Computed values

Q: What does DFT (PBE) give for GaTaO4 (space group Cmc21) (+2% biaxial strain in the (010) plane)?
A: The electron effective mass is 0.65 electron masses.

Task: estimate the GW (G0W0@PBE) result for LiAsO₂ (space group R3̄m).
Answer: calculated smallest direct gap 2.294 eV